Relaxed structures from a DFT study of the reaction Ta(CH3)3Cl2* → Ta(CH2)(CH3)2Cl2* + H* on Si-terminated TaSi2(10-12) precovered with 3.9 N(CH3)2 per nm²

They can include metastable forms and reference structures, such as a clean host or a free molecule. Learned potentials proposed many of the starting structures, and made any amorphous part.

A slab (C12H36N6Si60Ta27), relaxed in rev-vdW-DF2 with the first 45 atoms held:
141
Lattice="14.3049 0 0 -4.6427 10.6756 0 0 0 25" pbc="T T F"
Si 10.787 1.638 6
Si 6.519 2.264 6.038
Si -0.298 5.197 6
Si 9.74 5.822 6.038
Si 2.923 8.755 6
Si -1.344 9.381 6.038
Si 13.721 0.529 6.488
Si 2.636 4.087 6.488
Si 5.857 7.646 6.488
Ta 8.317 0.564 6.88
Si 4.068 1.101 6.86
Ta 11.538 4.123 6.88
Si 7.289 4.66 6.86
Ta 0.454 7.681 6.88
Si 10.509 8.218 6.86
Ta 0.257 3.004 7.31
Ta 3.478 6.563 7.31
Ta 6.698 10.121 7.31
Ta 1.67 0.107 7.74
Ta 4.891 3.665 7.74
Ta 8.112 7.224 7.74
Si 9.069 3.049 7.759
Si -2.015 6.607 7.759
Si 1.205 10.166 7.759
Si 12.182 1.921 8.132
Si 1.098 5.48 8.132
Si 4.319 9.038 8.132
Si 6.761 2.045 8.581
Si 2.493 2.671 8.62
Si 9.981 5.604 8.581
Si 5.714 6.229 8.62
Si -1.103 9.162 8.581
Si 8.935 9.788 8.62
Si 9.695 0.936 9.069
Si -1.389 4.494 9.069
Si 1.831 8.053 9.069
Si 0.042 1.508 9.442
Si 3.263 5.067 9.442
Si 6.483 8.625 9.442
Ta 4.291 0.971 9.461
Ta 7.512 4.53 9.461
Ta 10.733 8.088 9.461
Ta 10.536 3.411 9.891
Ta -0.548 6.97 9.891
Ta 2.672 10.528 9.891
Ta 11.948 0.507 10.266
Si 5.048 3.455 10.327
Ta 0.871 4.092 10.328
Si 8.273 7.005 10.319
Ta 4.105 7.639 10.307
Si -2.817 10.55 10.291
Si 8.173 2.323 10.702
Si 11.385 5.871 10.686
Si 0.31 9.436 10.687
Si 2.672 2.475 11.221
Si 1.701 6.663 11.173
Si 4.906 10.221 11.181
Si 12.789 3.091 11.27
Si 5.894 5.997 11.299
Si 9.124 9.556 11.255
Si 5.672 1.374 11.717
Si -2.208 8.486 11.688
Si 8.876 4.902 11.755
Ta 0.283 1.367 12.003
Ta 3.479 4.976 12.008
Ta 6.685 8.537 12.015
Si 10.466 1.873 12.119
Si -0.779 5.498 12.129
Si 2.474 9.073 12.17
Ta 3.273 0.258 12.37
Ta 6.575 3.773 12.433
Ta 9.782 7.326 12.391
Ta 11.154 4.451 12.841
Ta 0.064 7.996 12.792
Si 12.233 0.354 12.869
Ta 7.943 0.852 12.889
Si 4.277 7.621 12.917
Si 1.11 4.269 12.998
Si 4.079 2.715 13.165
Si 7.412 6.349 13.175
Si -3.713 9.755 13.215
Si 8.972 3.117 13.504
Si 0.844 10.363 13.533
Si -2.213 6.935 13.589
Si 2.13 6.714 13.906
Si 5.327 10.087 13.866
Si -0.433 2.751 14.08
N 6.885 5.178 14.505
H 4.79 5.561 14.547
N 12.316 3.578 14.735
N 6.592 0.386 14.814
H 11.211 1.764 14.964
H 5.858 2.366 15.013
H 8.932 5.074 15.132
H 7.212 8.296 15.117
H -0.967 5.4 15.2
C 5.62 5.355 15.229
H 2.738 9.135 15.151
H 2.101 3.155 15.389
N 0.306 2.042 15.517
N 5.823 9.821 15.546
H 2.326 1.402 15.618
C 6.155 1.521 15.645
C 11.501 2.644 15.553
C 7.921 5.039 15.558
N 2.489 6.406 15.622
H 13.149 0.52 15.673
C -1.604 4.653 15.689
C 2.289 9.95 15.725
H 5.374 4.432 15.785
H 0.925 5.024 15.813
C 1.69 2.269 15.893
H 10.588 3.162 15.887
H 4.151 7.691 15.88
H -4.127 10.649 15.918
H 5.719 6.177 15.952
C 6.812 8.851 15.977
C -0.191 0.809 16.108
H 7.791 4.085 16.098
H 11.79 5.155 16.056
H 1.382 9.572 16.235
H 9.371 0.783 16.288
H 5.302 1.234 16.289
H 6.996 1.84 16.285
H 7.824 5.871 16.281
H 12.065 2.328 16.447
C 1.484 5.737 16.427
C 3.411 7.135 16.471
H 7.663 9.34 16.49
H 2.999 10.293 16.484
H -1.064 4.22 16.552
C 5.387 10.655 16.649
H 6.376 8.128 16.697
H 0.761 6.445 16.886
H 1.771 2.422 16.987
H 2.877 7.861 17.118
H 10.897 0.445 17.154
H -0.309 0.908 17.205
H 1.969 5.171 17.244
H 3.941 6.441 17.152
H 4.85 10.067 17.422
